Simulation summary

compound	space group	functional	largest spin moment on one atom [μB]
ScFe₂AlO₆	P4/mmm	HSEsol	3.890